Computed values

formula & system & theory & remark & result \\
\hline
methyl-functionalized amorphous SiO$_{2}$ (model of SiOCH) with 2.8 Si-CH$_{3}$/nm² and 1.4 OH/nm² & reaction CF3COOH → C2HO2F3(CH3)* (in which the surface's Si-C bond parts, with what it took from the surface in brackets), in-plane cell area 1.45 nm² & r2SCAN+rVV10 & this method missed its lab check on barriers; one patch of a glass that a learned potential made; the slab may have a lower form & activation barrier from the adsorbed state 2.68 eV; transition-state energy referenced to the reactants at infinite separation 1.85 eV \\
otherwise bare Si(001)-(2×1) & reaction CH(CH3)2* → H* + C3H6(g) (β-hydride elimination; the group's β H atom goes to a surface Si atom that is two bonds from its site) at the two atoms of one dimer (Si-CH(CH3)2 and Si-H), in-plane supercell area 2.36 nm² & RPBE//r2SCAN+rVV10 & not checked against measurements; a state with two lone dangling bonds may have a lower, spin-polarized form & energy barrier 1.77 eV; reverse reaction barrier relative to the adsorbed product state 0.68 eV; overall reaction barrier, maximum energy rise from any state to a subsequent state, including product desorption 1.77 eV \\